Simulation summary

Q: What does HSE06 give for the (100) facet of Nb₂W₈Mo [C2/m, No. 12] (15.6 Å thin film) (remark: doubtful: it includes the strain energy of another functional's geometry)?
A: The surface energy is 3.69 J/m².